Simulation summary

With DFT-HSE06, we obtain for an As dangling bond (backed by two Ga and one As) with added OH near the interface of Al2O3 on As-terminated GaAs(001) (1.2 Å into the GaAs from interface 2, the lower As-terminated (001) face of GaAs against Al2O3) (remark: one site in one model; a lower structure may be missing; the passivant also bonds to other atoms; the passivant doesn't stay bonded at the defect; the defect moves or rebonds away from this site; its depth differs with its charge; this method missed its lab check) an ε(0/-2) − E_VBM, GaAs of 0.08 eV.